θ-tantalum nitride (space group P-6m2, hexagonal), V_{N}–As_{N}, minimum-energy geometry along the jump path
functional: RPBE
remark: a rival form or path lies close; a doubtful electronic state; not checked against measurements
lowest eigenvalue of the elastic dipole tensor (positive for lattice expansion): 28.6 eV
P_2, elastic dipole tensor eigenvalue with P_1 ≤ P_2 ≤ P_3 (positive for expansion): 28.6 eV
P_1 (elastic dipole principal values ordered P_1 ≥ P_2 ≥ P_3, positive for dilatation of the crystal): 29.9 eV

Ag at the coincidence interface of Cu(111) with two sheets of 2H-MoS2, one impurity atom per 1.04 nm², near-coincidence match of 19:12 surface cells, in-plane rotation 6.6°, misfit accommodated by straining MoS₂ -0.2% and -0.2%
functional: r²SCAN+rVV10
remark: the same calculation in r2SCAN missed its lab check; an idealized interface, with no sites tried inside the MoS2; includes a transfer of charge that parted faces wouldn't have
change in ideal work of separation per segregant atom, Rice-Wang thermodynamic model, segregant on the MoS₂ fracture surface (negative if embrittling): 1.96 eV
areal change in work of separation caused by the solute (negative if embrittling), solute on the MoS₂ fracture surface: 0.30 J m-2

amorphous In-Zn oxide (In:Zn = 1:3), O atom (bonded to 2 In and 1 Zn; 2.69 Å from the defect) at an O vacancy (charge 0; the missing O was bonded to 3 In and 1 Zn; nearest metals In at 1.8 Å, In at 2.0 Å, Zn at 2.5 Å, In at 2.7 Å and In at 3.5 Å)
functional: r²SCAN
remark: such values missed their lab check; a learned potential made the glass; it may ionize in a larger cell
oxygen-17 quadrupolar coupling C_Q: -2.64 MHz
quadrupolar asymmetry: 0.48

β-gallium oxide, W_{Ga}, charge state 0, total spin 3/2, Ga site with CN = 6 (avg. Ga–O 2.00 Å), point group ≈ Cs
functional: DD-PBE0 on HSE06 geometries
total gallium spin population: 0.09 electrons
total oxygen spin population: 0.61 electrons
total tungsten spin population: 2.30 electrons

Pt2Al3 (space group P-3m1), free-standing 2.99 nm thick (10-10) film, 25 atomic layers, both faces Al-terminated
functional: r²SCAN
remark: this method missed its lab check on elements' work functions
WF: 3.95 eV

diffusive transport of thorium along the Ir(111)/TiN(111) coincidence interface (TiN terminated by Ti), periodic interface cell with 16:13 surface cells, 13.9° between the lattices, TiN strain 0.8% × 0.8%
functional: r²SCAN
remark: this method missed its lab check; an idealized interface
E_seg relative to the most stable bulk Ir site (negative = bound): -0.70 eV

gaseous CMe, name: methylcarbon
functional: binary-encounter-Bethe (BEB) theory on G0W0 levels//ωB97X-D3(BJ)
remark: not checked against measurements
10 eV total electron ionisation (EI) cross-section: 0.0921 Å²
12 eV total electron ionisation (EI) cross-section: 0.347 Å²
15 eV total electron ionisation (EI) cross-section: 0.849 Å²
20 eV total electron ionisation (EI) cross-section: 1.95 Å²
30 eV total electron ionisation (EI) cross-section: 3.64 Å²
50 eV total electron ionisation (EI) cross-section: 5.00 Å²

ZrF₄ in amorphous form, reaction Zr(C2H5)* + 3 F* → Zr vacancy + ZrF3(C2H5)(g) at a top Zr atom (originally bonded to 6 F), 1.39 nm² surface cell
functional: RPBE//r²SCAN+rVV10
remark: not checked against measurements; one site of one small amorphous model
E_des of the etch product: 1.37 eV

a single Ru adatom on Ir(111) with a quarter monolayer of C
functional: transition-state theory on r²SCAN+rVV10
remark: not checked against measurements; the search for paths was incomplete; the added element's arrangement is assumed; the prefactor is assumed, and may be tenfold off
jump rate per path along the easiest diffusion direction at 25 °C: 7.2e-12 s⁻¹
jump rate per path along the easiest diffusion direction at 100 °C: 5.8e-07 s⁻¹
jump rate per path along the easiest diffusion direction at 250 °C: 0.25 s⁻¹
jump rate per path along the easiest diffusion direction at 400 °C: 350 s⁻¹

amorphous In-Ga mixed oxide with a molar In-to-Ga ratio of 1:2, Ga atom (with a share of the trapped electrons; neighbours O at 1.88, 1.88 and 1.93 Å; nearest metal Ga at 2.78 Å; 1.5 Å from the defect) at an O vacancy (charge 0; the missing O was bonded to 2 In and 2 Ga; nearest metals Ga at 1.5 Å, In at 1.8 Å, In at 2.2 Å, Ga at 2.5 Å and Ga at 3.7 Å)
functional: HSE06 ΔSCF on r²SCAN geometries
remark: not checked against measurements; a learned potential made the glass
ΔBE(Ga 2p) relative to the Ga mean in the defect-free film: -0.14 eV

amorphous In-Zn mixed oxide with a molar In-to-Zn ratio of 1:2, O atom (neighbours Zn at 1.97 Å (which has 4 O), Zn at 2.03 Å (4 O), In at 2.05 Å (4 O), Zn at 2.05 Å (4 O)), pristine, quenched model 5, 1 eV broadening, energies calibrated against the measured ZnO peak
functional: r²SCAN with a full core hole
remark: such values missed their lab check; a learned potential made the glass
rising-edge energy at 0.25 Mb in the O K-edge absorption spectrum: 531.49 eV
center of gravity of the O K-edge absorption from 528 to 548 eV: 538.43 eV
X-ray absorption peak energy E_p (O K edge, 1st of 2 peaks): 534.5 eV
O K-edge NEXAFS peak energy (2nd peak out of 2): 537.5 eV

T-phase (P42/nmc) ZrO₂ (101) film with 6 layers of metal ions and vacuum on both sides, bare surfaces, (hkl) referred to 3.6 × 3.6 × 5.2 Å, 1 Ce-for-Zr substitution per 45 Å² cell, dopants in the second cation layer
functional: r²SCAN+rVV10
remark: this method missed its lab check
Ce segregation energy relative to the film centre, negative when favourable: -0.024 eV per Ce